In5Ga3As8 (space group #6), neutral gallium-site vacancy (site 1 of 3), 32-atom supercell by DFT (r2SCAN) -> mean outward displacement of first-shell atoms from the defect site -0.166 Å, maximum change in position of a host atom 0.300 Å
Hf2S3Se (space group #156), neutral sulfur-site vacancy (site 3 of 3), 24-atom supercell by r2SCAN+D3(BJ) -> mean outward displacement of first-shell atoms from the defect site 0.075 Å, maximum change in position of a host atom 0.075 Å
ScSeS (space group #12), neutral scandium-site vacancy, 36-atom supercell by DFT (r2SCAN) -> mean outward displacement of first-shell atoms from the defect site 0.011 Å, maximum change in position of a host atom 0.262 Å
SnGe5C2 (space group P1), neutral Ge-on-C antisite (next to 4 Ge), 32-atom cell by DFT (r2SCAN) -> mean outward displacement of first-shell atoms from the defect site 0.299 Å, maximum change in position of a host atom 0.335 Å